Computed values

Within r2SCAN with HSE06 band edges, a La vacancy defect (VLa) in monoclinic LaSiP3 [P2_1/c] (at the chemical potential limit most favorable to the defect) is found to have an E_f(q = -3, E_F = E_VBM) of 5.17 eV.